DFT results

Compound & Case & Method & Remark & Piezoelectric stress coefficient e33 [C/m²] & Piezoelectric stress coefficient e31 [C/m²] & Piezoelectric stress coefficient e15 [C/m²] & Piezoelectric stress constant e31,f of a clamped thin film [C/m²] \\
\hline
wurtzite-structure AlN with 27.1% of its cation sites occupied by Sc & (0001) layer biaxially strained by +1%, one quasi-random Al35Sc13N48 structure, one polar domain & DFT (LDA) & not checked against measurements & 2.89 & -0.78 & -0.22 & -2.82 \\